Calculated properties

At the HSE06 hybrid DFT level, C18H14Cl2N2O2 [#2] shows a calculated minimum direct energy gap of 4.23 eV and a calculated band gap including spin-orbit coupling of 4.20 eV.

According to r2SCAN+rVV10 shifted to the HSE06 gap, orthorhombic SiAs2 has a refractive index in the long-wavelength limit of 3.28, an ε_∞ of 10.8, a real part of the complex refractive index at 589 nm of 3.83, a double refraction at long wavelengths of 0.185, a 589 nm birefringence of 0.197 and a photon energy at which the direct absorption coefficient reaches 1 μm⁻¹ of 1.80 eV.

According to r2SCAN shifted to the HSE06 gap, GdZn3As3 [P63/mmc] has a RI at 589 nm (polarization ⊥ c) of 4.55 and a refractive index for 589 nm light polarised parallel to the c-axis of 5.09.

At the r2SCAN+U+rVV10 level, RbTiSn2Cl8 [#2] shows a m_e* at 21° from [011] of 14 mₑ, a m_e* at 9° from [11−1] of 20 mₑ and a m_e* at 26° from [1−11] of 42 mₑ.